Relaxed structures from a DFT study of these cases:
- an O vacancy with added F near the interface of amorphous SiO2 on monolayer MoS2
- an O vacancy near the interface of amorphous SiO2 on monolayer MoS2

They can include metastable forms and reference structures, such as a clean host or a free molecule. Learned potentials proposed many of the starting structures, and made any amorphous part.

A periodic cell (FH8Mo16O86S32Si41, charge +1), relaxed in r2SCAN+rVV10:
184
Lattice="12.6898 0 0 0 10.9897 0 0 0 22.2049" pbc="T T T"
S 0.528 0.046 1.492
S 10.041 0.047 1.503
S 3.708 0.051 1.494
S 6.875 0.053 1.513
S 2.121 2.808 1.492
S 5.299 2.806 1.51
S 8.463 2.8 1.515
S 11.633 2.803 1.496
S 6.874 5.544 1.534
S 10.053 5.545 1.526
S 0.536 5.551 1.504
S 3.713 5.551 1.515
S 2.132 8.28 1.515
S 5.295 8.292 1.514
S 8.463 8.3 1.529
S 11.628 8.285 1.511
Mo 0.535 1.885 3.041
Mo 3.703 1.889 3.044
Mo 2.116 10.122 3.042
Mo 6.878 1.883 3.067
Mo 10.052 1.878 3.057
Mo 2.121 4.633 3.056
Mo 5.288 4.628 3.074
Mo 8.468 4.628 3.074
Mo 11.64 4.633 3.059
Mo 0.534 7.381 3.058
Mo 3.711 7.379 3.072
Mo 6.879 7.383 3.073
Mo 10.046 7.375 3.073
Mo 5.288 10.127 3.062
Mo 8.458 10.126 3.068
Mo 11.633 10.123 3.052
S 10.047 0.045 4.598
S 0.533 0.055 4.595
S 3.689 0.061 4.583
S 6.87 0.051 4.618
S 2.119 2.797 4.599
S 5.284 2.791 4.615
S 8.472 2.791 4.62
S 11.648 2.8 4.581
S 0.537 5.547 4.612
S 3.701 5.544 4.622
S 6.878 5.546 4.625
S 10.056 5.54 4.624
S 2.118 8.303 4.613
S 5.293 8.303 4.621
S 8.463 8.296 4.628
S 11.639 8.298 4.613
O 11.167 1.244 7.045
O 4.887 10.277 7.208
H 4.076 10.79 7.277
H 10.793 0.455 7.458
H 12.328 6.78 7.528
O 11.236 3.843 7.588
O 11.407 6.545 7.675
O 0.791 2.385 7.798
H 10.34 8.377 7.794
O 9.752 9.147 7.838
Si 11.839 2.389 7.979
O 7.259 9.805 8.156
Si 11.179 5.169 8.546
Si 5.765 10.257 8.58
O 3.257 1.69 8.822
Si 8.488 9.006 8.86
Si 1.689 1.973 9.111
O 8.167 7.444 9.132
O 9.708 5.297 9.169
O 5.675 0.743 9.266
O 11.523 2.077 9.549
O 5.237 3.343 9.499
O 7.104 5.066 9.516
O 12.378 4.994 9.599
O 5.222 9.15 9.617
O 0.965 0.625 9.704
Si 4.622 1.881 9.733
Si 8.389 5.994 9.807
O 1.556 3.167 10.194
O 2.114 5.714 10.155
O 4.697 5.831 10.23
Si 5.769 4.637 10.316
O 8.754 9.719 10.283
Si 12.206 0.881 10.425
O 11.194 10.611 10.449
Si 0.969 4.641 10.519
O 3.295 7.901 10.867
Si 3.359 6.305 10.987
Si 4.378 9.07 10.988
O 9.207 1.195 11.209
O 3.517 10.416 11.2
Si 9.729 10.634 11.168
O 4.295 1.831 11.32
O 8.516 6.048 11.414
O 12.508 1.316 11.947
O 5.949 4.413 11.913
O 10.949 5.713 12.041
O 0.641 4.774 12.08
O 5.418 8.867 12.224
Si 3.726 0.636 12.26
O 9.295 3.64 12.34
Si 8.695 2.142 12.435
O 7.069 2.194 12.4
Si 9.465 5.256 12.464
O 3.315 5.885 12.563
O 0.839 9.899 12.552
O 9.764 10.078 12.697
O 0.194 7.306 12.826
Si 0.8 0.5 12.941
O 2.314 1.08 12.895
Si 12.332 5.764 12.906
Si 6.203 3.367 13.109
O 4.764 0.116 13.387
Si 0.923 8.575 13.499
Si 5.763 9.826 13.497
O 7.285 10.341 13.468
O 2.482 8.127 13.705
O 9.068 1.335 13.799
O 4.848 2.866 13.855
O 9.131 5.786 13.946
Si 8.809 10.717 13.867
Si 2.972 6.602 13.976
O 7.105 3.995 14.318
O 11.945 5.205 14.346
O 0.182 0.657 14.419
F 10.85 7.65 14.655
O 1.772 5.845 14.807
O 4.304 6.654 14.908
O 5.543 9.005 14.862
O 0.376 9.06 14.957
Si 9.747 6.642 15.153
O 9.141 10.199 15.343
Si 4.358 2.916 15.407
O 3.051 3.812 15.519
Si 0.458 10.548 15.579
O 8.582 7.647 15.708
Si 4.874 7.877 15.802
Si 7.079 3.758 15.925
O 4.019 1.44 15.959
Si 1.872 4.772 16.031
O 1.948 10.807 16.128
O 7.894 2.404 16.322
O 5.522 3.572 16.332
O 10.217 5.725 16.398
Si 8.826 9.069 16.443
O 0.647 3.79 16.495
O 3.676 8.565 16.658
O 12.093 10.78 16.749
O 7.743 4.962 16.782
Si 2.916 0.803 16.947
O 5.957 7.36 16.902
O 7.505 9.432 17.343
O 9.888 1.036 17.405
O 2.289 5.584 17.388
O 10.122 8.891 17.396
Si 9.222 5.066 17.479
Si 8.813 2.204 17.648
O 2.094 1.955 17.721
Si 11.365 0.643 17.897
Si 0.788 2.906 17.868
O 9.638 3.573 17.929
O 3.654 10.876 18.05
Si 6.508 8.352 18.074
Si 3.704 9.262 18.122
O 12.214 1.975 18.249
O 12.407 8.307 18.656
O 9.263 5.969 18.803
O 5.173 8.964 18.783
Si 10.942 8.999 18.78
H 7.267 1.177 18.881
O 2.409 8.744 18.935
O 7.89 1.904 18.952
Si 2.04 5.272 18.973
O 1.085 3.952 19.076
O 11.205 10.579 19.145
O 7.378 7.673 19.247
H 4.136 4.571 19.26
Si 1.063 8.079 19.546
O 3.461 5.064 19.733
O 1.305 6.496 19.728
Si 8.818 7.155 19.783
O 9.986 8.284 19.897
O 0.789 8.709 21.03
H 0.496 9.625 21.04
O 8.613 6.592 21.293
H 7.907 5.946 21.383

A periodic cell (FH8Mo16O86S32Si41, charge -1), relaxed in r2SCAN+rVV10:
184
Lattice="12.6898 0 0 0 10.9897 0 0 0 22.2049" pbc="T T T"
S 2.33 2.742 1.518
S 5.506 2.737 1.529
S 8.674 2.729 1.53
S 11.844 2.734 1.517
S 0.746 5.486 1.527
S 3.918 5.482 1.54
S 7.083 5.473 1.547
S 10.261 5.479 1.535
S 2.345 8.211 1.546
S 5.502 8.22 1.534
S 8.674 8.237 1.546
S 11.835 8.214 1.538
S 0.738 10.964 1.52
S 3.915 10.97 1.526
S 7.086 10.972 1.531
S 10.253 10.965 1.523
Mo 0.746 1.816 3.069
Mo 3.914 1.825 3.074
Mo 7.088 1.814 3.088
Mo 10.262 1.81 3.08
Mo 2.329 4.564 3.088
Mo 5.499 4.559 3.098
Mo 8.679 4.556 3.091
Mo 11.848 4.566 3.08
Mo 0.745 7.31 3.09
Mo 3.922 7.308 3.104
Mo 7.091 7.312 3.092
Mo 10.254 7.307 3.097
Mo 2.324 10.051 3.081
Mo 5.504 10.054 3.087
Mo 8.668 10.056 3.092
Mo 11.84 10.053 3.082
S 2.326 2.728 4.635
S 5.498 2.725 4.646
S 8.681 2.723 4.647
S 11.856 2.736 4.614
S 0.739 5.477 4.647
S 7.092 5.476 4.65
S 10.261 5.471 4.645
S 11.844 8.227 4.649
S 0.737 10.977 4.634
S 3.906 10.986 4.616
S 7.082 10.975 4.65
S 10.252 10.964 4.627
S 3.913 5.473 4.656
S 2.328 8.229 4.653
S 5.511 8.226 4.651
S 8.669 8.225 4.657
H 4.24 10.37 6.791
O 11.135 1.261 7.091
H 12.02 6.715 7.411
O 4.539 9.694 7.409
H 10.738 0.478 7.489
O 11.028 3.876 7.612
O 11.143 6.575 7.781
H 10.231 8.4 7.764
O 9.685 9.2 7.831
O 0.662 2.57 7.874
Si 11.712 2.462 8.006
O 7.137 9.769 8.059
Si 5.62 10.078 8.545
Si 10.917 5.172 8.601
O 3.117 1.906 8.847
Si 8.397 9.073 8.814
O 5.435 0.638 8.997
Si 1.559 2.147 9.176
O 9.422 5.248 9.182
O 8.127 7.529 9.192
O 5.385 3.192 9.439
O 6.765 5.321 9.451
Si 4.554 1.833 9.626
O 11.39 2.143 9.577
O 0.877 0.757 9.735
O 12.08 4.963 9.691
Si 8.158 6.047 9.816
O 5.38 9.101 9.802
O 4.213 5.419 10.142
Si 5.576 4.577 10.248
O 8.622 9.894 10.187
O 1.383 3.299 10.311
O 1.697 5.9 10.348
Si 12.099 0.956 10.434
O 11.115 10.663 10.432
Si 0.652 4.709 10.66
O 3.367 7.79 10.813
Si 3.126 6.224 11.006
Si 4.386 8.985 11.061
Si 9.635 10.705 11.124
O 9.17 1.278 11.226
O 4.311 1.722 11.228
O 3.471 10.308 11.21
O 8.229 5.978 11.422
O 5.825 4.421 11.843
O 10.708 5.938 11.924
O 12.39 1.376 11.966
Si 3.674 0.591 12.197
O 0.281 4.807 12.23
O 7.046 2.262 12.433
O 9.278 3.688 12.401
O 5.315 8.789 12.377
Si 8.671 2.19 12.484
Si 9.299 5.337 12.461
O 0.741 9.971 12.524
O 3.178 5.868 12.597
O 9.644 10.074 12.619
O 2.26 1.117 12.765
O 0.047 7.415 12.78
Si 0.74 0.569 12.906
Si 12.01 5.954 12.912
Si 6.134 3.433 13.076
O 4.666 0.116 13.384
Si 0.81 8.646 13.47
O 7.188 10.376 13.463
O 2.369 8.17 13.637
Si 5.679 9.844 13.564
O 9.023 1.303 13.809
O 4.79 2.887 13.81
Si 8.738 10.68 13.842
O 9.01 5.889 13.93
Si 2.865 6.662 13.977
O 6.985 4.14 14.272
O 0.208 0.754 14.413
O 11.496 5.624 14.374
F 10.78 7.855 14.698
O 1.68 5.936 14.842
O 4.216 6.748 14.882
O 0.328 9.151 14.943
O 5.47 9.102 14.974
Si 10.08 6.424 15.072
O 9.082 10.053 15.263
Si 4.298 2.977 15.357
O 2.962 3.841 15.413
Si 0.472 10.632 15.566
Si 4.802 7.911 15.842
Si 6.993 3.883 15.881
O 8.82 7.394 15.892
O 3.998 1.512 15.954
Si 1.848 4.831 16.016
O 1.994 10.822 16.056
O 7.818 2.514 16.211
O 5.43 3.681 16.278
O 10.232 5.412 16.384
Si 8.945 8.896 16.393
O 0.605 3.888 16.496
O 3.605 8.562 16.727
O 7.63 5.042 16.798
O 12.18 10.933 16.777
Si 2.896 0.843 16.919
O 5.899 7.355 16.904
O 9.912 1.196 17.182
O 10.264 9.017 17.331
O 7.618 9.31 17.312
O 2.365 5.586 17.368
Si 8.69 2.188 17.549
Si 9.123 5.072 17.48
O 2.006 1.968 17.656
Si 11.318 0.785 17.839
Si 0.753 2.982 17.855
Si 6.539 8.331 18.05
O 3.639 10.937 18.033
O 9.307 3.577 18.109
Si 3.723 9.325 18.155
O 12.138 2.125 18.25
H 7.432 0.643 18.532
O 7.76 1.531 18.705
O 9.294 6.079 18.72
O 5.233 9.059 18.725
O 12.446 8.534 18.763
Si 10.938 9.15 18.776
Si 2.06 5.336 18.954
O 2.466 8.839 19.048
O 1.133 3.998 19.063
O 11.087 10.756 19.099
H 4.16 4.691 19.343
O 7.328 7.644 19.279
O 1.265 6.566 19.621
Si 1.094 8.168 19.608
O 3.458 5.193 19.763
Si 8.826 7.209 19.751
O 9.936 8.404 19.828
O 0.877 8.644 21.146
O 8.733 6.627 21.258
H 0.799 9.586 21.322
H 8.019 6.01 21.442

A periodic cell (FH8Mo16O86S32Si41, net moment 1 μB), relaxed in r2SCAN+rVV10:
184
Lattice="12.6898 0 0 0 10.9897 0 0 0 22.2049" pbc="T T T"
S 0.617 0.049 1.504
S 10.131 0.049 1.511
S 3.795 0.053 1.504
S 6.963 0.056 1.52
S 2.209 2.813 1.502
S 5.388 2.809 1.516
S 8.552 2.802 1.522
S 11.722 2.806 1.505
S 6.964 5.546 1.537
S 10.142 5.549 1.53
S 0.625 5.557 1.514
S 3.8 5.555 1.525
S 2.224 8.283 1.531
S 5.381 8.295 1.522
S 8.552 8.305 1.533
S 11.718 8.287 1.522
Mo 0.624 1.888 3.052
Mo 3.791 1.893 3.053
Mo 6.967 1.886 3.075
Mo 10.141 1.881 3.067
Mo 2.209 4.636 3.069
Mo 5.377 4.631 3.082
Mo 8.557 4.63 3.081
Mo 11.729 4.638 3.068
Mo 0.624 7.384 3.072
Mo 3.801 7.381 3.087
Mo 6.969 7.385 3.077
Mo 10.134 7.379 3.08
Mo 2.206 10.126 3.057
Mo 5.376 10.13 3.071
Mo 8.545 10.128 3.076
Mo 11.721 10.126 3.064
S 10.132 0.047 4.608
S 0.621 0.059 4.61
S 3.781 0.069 4.596
S 6.957 0.055 4.631
S 2.207 2.799 4.612
S 5.373 2.795 4.625
S 8.56 2.794 4.63
S 11.736 2.806 4.593
S 0.624 5.55 4.626
S 3.792 5.545 4.635
S 6.968 5.549 4.633
S 10.143 5.544 4.632
S 2.209 8.306 4.63
S 5.387 8.303 4.631
S 8.549 8.298 4.636
S 11.726 8.3 4.627
O 11.191 1.27 7.048
O 4.675 9.998 7.244
H 3.856 10.497 7.299
H 10.767 0.505 7.455
O 11.1 3.877 7.606
O 11.281 6.572 7.829
H 12.21 6.811 7.756
H 10.243 8.364 7.774
O 9.665 9.142 7.787
O 0.717 2.533 7.879
Si 11.765 2.453 8.002
O 7.133 9.734 8.052
Si 5.645 10.134 8.545
Si 10.999 5.159 8.622
Si 8.396 9.033 8.805
O 3.149 1.796 8.868
O 5.516 0.653 9.134
Si 1.593 2.081 9.191
O 9.495 5.249 9.168
O 8.125 7.491 9.186
O 5.312 3.234 9.46
O 6.857 5.23 9.459
O 11.415 2.104 9.556
O 0.882 0.697 9.72
Si 4.571 1.836 9.696
O 12.15 4.907 9.71
O 5.25 9.079 9.695
Si 8.217 6.013 9.821
O 4.346 5.572 10.159
O 8.627 9.865 10.164
O 1.433 3.226 10.331
Si 5.617 4.598 10.275
O 1.782 5.819 10.317
Si 12.108 0.91 10.423
O 11.114 10.627 10.406
Si 0.727 4.653 10.678
O 3.282 7.837 10.855
Si 3.167 6.249 11.013
Si 4.346 9.012 11.028
Si 9.637 10.678 11.109
O 9.176 1.251 11.207
O 3.474 10.36 11.194
O 4.302 1.767 11.292
O 8.299 5.967 11.425
O 5.845 4.417 11.868
O 10.774 5.889 11.929
O 12.397 1.331 11.953
Si 3.672 0.605 12.233
O 0.358 4.778 12.243
O 5.34 8.822 12.295
O 7.066 2.254 12.428
O 9.314 3.659 12.386
Si 8.691 2.168 12.471
Si 9.358 5.305 12.465
O 0.774 9.94 12.537
O 3.206 5.854 12.592
O 9.651 10.044 12.599
O 2.252 1.11 12.803
O 0.101 7.383 12.791
Si 0.737 0.539 12.918
Si 12.073 5.919 12.92
Si 6.166 3.422 13.096
O 4.667 0.095 13.4
O 7.202 10.372 13.445
Si 0.855 8.619 13.489
Si 5.696 9.828 13.529
O 2.412 8.142 13.664
O 9.05 1.28 13.792
O 4.828 2.884 13.849
Si 8.754 10.661 13.827
O 9.075 5.851 13.939
Si 2.895 6.626 13.985
O 7.04 4.118 14.283
O 0.176 0.715 14.415
O 11.546 5.592 14.382
F 10.84 7.832 14.709
O 1.711 5.893 14.844
O 4.25 6.69 14.882
O 5.507 9.037 14.914
O 0.375 9.124 14.962
Si 10.133 6.41 15.082
O 9.105 10.033 15.245
Si 4.357 2.971 15.405
O 3.024 3.838 15.492
Si 0.506 10.613 15.571
Si 4.839 7.874 15.813
Si 7.062 3.862 15.892
O 8.858 7.379 15.876
O 4.064 1.505 16.002
Si 1.878 4.817 16.045
O 2.037 10.847 16.012
O 7.888 2.491 16.217
O 5.505 3.669 16.31
O 10.306 5.436 16.418
Si 8.964 8.883 16.379
O 0.642 3.859 16.518
O 3.645 8.545 16.689
O 7.709 5.019 16.805
O 12.247 10.894 16.815
Si 2.933 0.828 16.926
O 5.932 7.324 16.883
O 9.965 1.151 17.201
O 10.273 9.007 17.334
O 7.631 9.292 17.288
O 2.348 5.609 17.396
Si 9.196 5.049 17.496
Si 8.758 2.166 17.555
O 2.045 1.943 17.682
Si 11.372 0.75 17.863
Si 0.792 2.955 17.878
Si 6.562 8.306 18.026
O 3.64 10.891 18.039
O 9.399 3.549 18.103
Si 3.744 9.28 18.131
O 12.181 2.093 18.282
H 7.433 0.678 18.535
O 7.821 1.538 18.725
O 12.459 8.469 18.746
O 5.252 9.017 18.711
O 9.335 6.032 18.764
Si 10.964 9.116 18.77
Si 2.078 5.322 18.981
O 2.49 8.762 19.013
O 1.164 3.976 19.088
O 11.143 10.713 19.122
H 4.201 4.723 19.289
O 7.362 7.622 19.252
Si 1.112 8.134 19.597
O 1.29 6.534 19.701
Si 8.851 7.193 19.747
O 3.494 5.17 19.762
O 9.964 8.381 19.837
O 0.884 8.706 21.112
H 0.572 9.614 21.165
O 8.711 6.638 21.272
H 8.036 5.962 21.383

A periodic cell (FH8Mo16O86S32Si41, net moment 1 μB), relaxed in r2SCAN+rVV10:
184
Lattice="12.6898 0 0 0 10.9897 0 0 0 22.2049" pbc="T T T"
S 2.214 2.715 1.448
S 0.621 10.938 1.449
S 5.392 2.708 1.459
S 8.56 2.702 1.464
S 11.728 2.708 1.452
S 6.971 5.448 1.478
S 10.15 5.448 1.476
S 0.63 5.456 1.462
S 3.803 5.453 1.47
S 2.228 8.18 1.474
S 5.388 8.193 1.468
S 8.559 8.204 1.478
S 11.718 8.185 1.471
S 3.8 10.941 1.451
S 6.97 10.944 1.462
S 10.138 10.94 1.456
Mo 0.631 1.789 3
Mo 3.798 1.793 3.001
Mo 6.973 1.785 3.019
Mo 10.147 1.783 3.015
Mo 2.216 4.536 3.02
Mo 5.384 4.531 3.027
Mo 8.564 4.529 3.026
Mo 11.734 4.537 3.018
Mo 0.629 7.283 3.022
Mo 3.807 7.28 3.033
Mo 6.974 7.285 3.028
Mo 10.14 7.278 3.032
Mo 2.21 10.025 3.006
Mo 5.386 10.028 3.019
Mo 8.554 10.029 3.022
Mo 11.725 10.026 3.013
S 3.784 10.956 4.546
S 2.214 2.698 4.564
S 5.381 2.694 4.574
S 8.564 2.694 4.58
S 11.742 2.705 4.55
S 3.8 5.445 4.585
S 6.974 5.447 4.582
S 10.146 5.442 4.583
S 0.627 5.451 4.581
S 2.214 8.204 4.58
S 5.391 8.203 4.584
S 8.555 8.201 4.59
S 11.73 8.201 4.58
S 0.625 10.949 4.561
S 6.967 10.946 4.579
S 10.138 10.938 4.562
H 11.979 6.587 7.043
O 11.085 1.25 7.083
H 4.14 10.679 7.109
O 4.923 10.134 7.22
H 10.761 0.421 7.453
O 11.15 3.848 7.633
O 11.268 6.546 7.69
O 0.715 2.422 7.832
H 10.338 8.385 7.802
O 9.787 9.173 7.926
Si 11.761 2.393 7.994
O 7.291 9.859 8.239
Si 11.108 5.179 8.568
Si 5.767 10.263 8.589
O 3.194 1.749 8.808
Si 8.504 9.022 8.908
Si 1.634 2.025 9.119
O 5.615 0.778 9.201
O 8.145 7.465 9.166
O 9.675 5.307 9.286
O 5.192 3.384 9.441
O 7.048 5.114 9.511
O 11.469 2.09 9.58
O 12.321 5.019 9.622
Si 4.578 1.92 9.674
O 5.266 9.197 9.697
O 0.944 0.676 9.752
Si 8.336 6.021 9.844
O 1.519 3.218 10.221
O 2.038 5.783 10.229
O 4.62 5.857 10.221
Si 5.702 4.67 10.274
O 8.777 9.67 10.366
Si 12.179 0.92 10.454
Si 0.909 4.68 10.535
O 11.212 10.616 10.517
O 3.273 7.955 10.879
Si 3.315 6.361 11.012
Si 4.364 9.114 11.021
O 9.188 1.172 11.21
O 3.494 10.458 11.213
Si 9.74 10.621 11.212
O 4.282 1.878 11.273
O 8.409 6.054 11.471
O 5.878 4.433 11.868
O 12.477 1.392 11.973
O 10.892 5.809 11.965
O 0.568 4.824 12.119
Si 3.716 0.705 12.235
O 7.059 2.237 12.35
O 9.321 3.636 12.255
O 5.352 8.893 12.301
Si 8.682 2.156 12.399
Si 9.439 5.255 12.423
O 3.291 5.976 12.602
O 0.814 9.985 12.572
Si 12.256 5.871 12.831
O 9.776 10.108 12.76
Si 0.794 0.59 12.949
O 2.308 1.16 12.878
O 0.1 7.406 12.855
Si 6.171 3.395 13.054
O 4.76 0.202 13.364
Si 0.866 8.667 13.52
Si 5.735 9.903 13.518
O 7.267 10.386 13.453
O 2.418 8.213 13.732
O 9.034 1.383 13.791
O 4.827 2.873 13.801
Si 8.782 10.763 13.883
O 9.28 5.649 13.988
Si 2.971 6.71 14.013
O 7.066 4.055 14.25
O 11.867 5.385 14.331
O 0.206 0.76 14.439
O 1.801 5.959 14.877
O 4.324 6.798 14.913
O 5.506 9.17 14.933
Si 10.493 5.883 15.03
O 0.259 9.148 14.957
Si 4.321 2.938 15.344
F 10.672 7.443 15.252
O 3.003 3.826 15.41
O 9.085 10.261 15.371
Si 0.415 10.632 15.596
Si 4.877 7.999 15.846
O 3.972 1.471 15.91
Si 7.025 3.837 15.861
O 8.336 7.735 15.89
Si 1.937 4.839 16.047
O 1.922 10.8 16.14
O 7.847 2.496 16.278
O 5.467 3.631 16.258
O 10.282 5.122 16.417
O 0.65 3.935 16.508
Si 8.774 9.189 16.529
O 7.665 5.057 16.707
O 3.665 8.611 16.734
O 12.059 10.935 16.753
Si 2.884 0.841 16.92
O 5.996 7.509 16.93
O 9.857 1.219 17.368
O 2.462 5.553 17.414
O 10.103 9.05 17.415
Si 9.085 5.023 17.508
O 7.481 9.602 17.471
O 2.03 1.998 17.647
Si 8.605 2.181 17.687
Si 11.31 0.796 17.896
Si 0.777 3.003 17.858
O 3.655 10.964 18.038
O 12.159 2.136 18.23
Si 6.502 8.463 18.162
Si 3.691 9.353 18.179
O 9.149 3.597 18.279
H 7.304 0.63 18.588
O 9.306 6.209 18.551
O 12.4 8.487 18.638
O 7.614 1.522 18.778
Si 10.925 9.146 18.803
O 5.152 9.05 18.852
Si 2.075 5.338 18.994
O 2.39 8.883 19
O 1.144 4.001 19.08
O 11.138 10.739 19.141
O 7.373 7.747 19.305
Si 1.03 8.179 19.545
O 1.24 6.584 19.567
H 4.046 4.53 19.689
Si 8.852 7.211 19.732
O 3.415 5.224 19.892
O 9.986 8.373 19.888
O 0.732 8.681 21.053
O 8.754 6.465 21.151
H 0.879 9.599 21.293
H 7.938 6.022 21.403

A periodic cell (FH8Mo16O86S32Si41, charge -1), relaxed in r2SCAN+rVV10:
184
Lattice="12.6898 0 0 0 10.9897 0 0 0 22.2049" pbc="T T T"
S 2.484 2.679 1.531
S 5.66 2.675 1.534
S 8.83 2.666 1.527
S 12.005 2.669 1.521
S 0.905 5.425 1.532
S 4.073 5.42 1.548
S 7.238 5.413 1.545
S 10.415 5.42 1.526
S 5.657 8.162 1.548
S 8.83 8.17 1.539
S 11.998 8.155 1.539
S 0.901 10.911 1.536
S 4.068 10.911 1.534
S 7.238 10.911 1.534
S 10.415 10.903 1.524
S 2.507 8.155 1.575
Mo 10.418 1.749 3.08
Mo 0.901 1.756 3.085
Mo 4.071 1.76 3.084
Mo 7.246 1.754 3.089
Mo 2.485 4.503 3.098
Mo 5.657 4.498 3.102
Mo 8.835 4.495 3.087
Mo 12.003 4.505 3.078
Mo 0.897 7.247 3.1
Mo 4.08 7.242 3.117
Mo 7.252 7.248 3.095
Mo 10.412 7.247 3.092
Mo 2.486 10.003 3.103
Mo 5.656 10.002 3.097
Mo 8.827 9.993 3.088
Mo 12.002 9.992 3.086
S 2.483 2.667 4.648
S 8.838 2.663 4.645
S 12.003 2.679 4.621
S 10.416 5.411 4.638
S 4.068 10.933 4.642
S 10.409 10.903 4.627
S 5.658 2.663 4.651
S 0.89 5.413 4.652
S 4.071 5.407 4.665
S 7.253 5.412 4.651
S 2.483 8.169 4.664
S 5.672 8.167 4.654
S 8.831 8.164 4.653
S 11.997 8.165 4.653
S 0.891 10.919 4.651
S 7.245 10.916 4.651
H 4.765 8.818 6.913
O 11.028 1.339 7.111
H 11.783 6.724 7.278
O 4.556 9.633 7.38
H 10.691 0.525 7.504
O 10.897 3.935 7.642
O 10.959 6.626 7.768
H 10.165 8.388 7.751
O 9.632 9.198 7.815
O 0.55 2.689 7.884
Si 11.608 2.532 8.032
O 7.123 9.868 8.083
Si 5.581 10.099 8.541
Si 10.775 5.235 8.615
O 3.021 2.082 8.834
Si 8.353 9.092 8.806
O 5.233 0.648 8.872
O 7.988 7.551 9.127
Si 1.465 2.278 9.178
O 9.29 5.288 9.234
O 5.386 3.159 9.453
O 6.606 5.384 9.466
Si 4.45 1.857 9.588
O 11.306 2.21 9.605
O 0.821 0.87 9.725
O 11.952 5.089 9.704
Si 8.007 6.1 9.812
O 5.42 9.219 9.881
O 4.039 5.275 10.162
O 8.64 9.803 10.222
O 1.262 3.426 10.32
Si 5.471 4.552 10.261
O 1.589 6.027 10.348
O 11.088 10.731 10.448
Si 12.058 1.041 10.462
Si 0.539 4.836 10.656
O 3.493 7.742 10.778
Si 3.049 6.227 11.001
Si 4.403 9.005 11.108
Si 9.607 10.702 11.123
O 9.029 1.238 11.168
O 4.216 1.694 11.182
O 3.41 10.264 11.283
O 8.077 6.064 11.431
O 5.762 4.428 11.854
O 10.534 5.974 11.937
O 12.36 1.491 11.972
Si 3.597 0.598 12.211
O 9.111 3.677 12.2
O 0.144 4.968 12.233
O 6.903 2.214 12.388
Si 8.529 2.175 12.395
Si 9.137 5.297 12.381
O 5.327 8.825 12.429
O 0.715 10.074 12.382
O 12.541 7.606 12.547
O 3.032 5.886 12.59
O 9.62 10.122 12.64
O 2.21 1.165 12.788
Si 11.883 6.165 12.812
Si 0.668 0.629 12.942
Si 6.021 3.393 13.063
Si 0.652 8.776 13.344
O 4.664 0.182 13.366
O 2.176 8.196 13.565
Si 5.651 9.904 13.606
O 7.186 10.386 13.595
O 8.946 1.389 13.763
O 4.663 2.913 13.799
O 8.933 5.635 13.938
Si 2.707 6.717 13.949
Si 8.743 10.759 13.866
O 6.925 4.031 14.261
O 0.045 0.674 14.381
O 11.452 6.115 14.374
O 12.688 9.182 14.75
O 1.551 5.99 14.844
O 4.093 6.817 14.797
O 5.365 9.172 15.009
Si 9.98 6.163 15.052
Si 4.165 3.037 15.347
O 9.216 10.188 15.281
O 2.802 3.857 15.356
O 9.345 7.582 15.488
O 1.916 0.023 15.727
Si 0.301 10.548 15.689
Si 4.674 7.941 15.8
Si 6.861 3.907 15.881
O 3.956 1.604 16.03
Si 1.739 4.874 16.008
O 5.283 3.827 16.23
O 10.091 5.176 16.33
Si 9.164 8.954 16.321
O 7.633 2.556 16.373
O 11.791 0.367 16.499
O 0.456 3.991 16.491
O 7.536 5.136 16.696
O 3.464 8.545 16.683
Si 2.721 0.876 16.793
O 5.798 7.35 16.825
F 0.57 9.586 17.043
O 7.738 9.075 17.122
O 2.33 5.585 17.349
O 10.414 8.988 17.324
Si 8.969 5.08 17.49
O 9.586 1.221 17.596
O 1.792 1.967 17.551
Si 11.158 0.896 17.846
Si 8.395 2.269 17.794
Si 0.599 3.024 17.821
Si 6.5 8.349 17.915
O 3.391 10.944 17.944
Si 3.629 9.361 18.073
O 11.935 2.271 18.268
O 9.015 3.688 18.307
O 9.21 6.312 18.481
O 5.237 9.236 18.476
H 6.756 1.044 18.722
Si 10.987 9.171 18.827
O 7.33 1.788 18.919
Si 2.068 5.292 18.939
O 1.079 4.001 19.032
O 12.355 8.367 19.113
O 2.54 8.767 19.107
O 11.202 10.769 19.051
H 4.126 4.487 19.231
O 7.194 7.716 19.237
O 3.489 5.043 19.685
O 1.366 6.528 19.683
Si 8.727 7.322 19.652
Si 1.155 8.134 19.704
O 9.787 8.545 19.768
O 8.699 6.603 21.1
O 1.042 8.743 21.208
H 7.98 5.993 21.287
H 1.887 8.97 21.606
